Calculated properties

| Compound | System | Functional | Nearest-neighbour Cr–Te distance [Å] |
|---|---|---|---|
| single Cr atom on free-standing monolayer 1H-MoTe₂ with one Te of the top layer substituted by O | at the site with the largest binding energy | r2SCAN+rVV10 | 2.77 |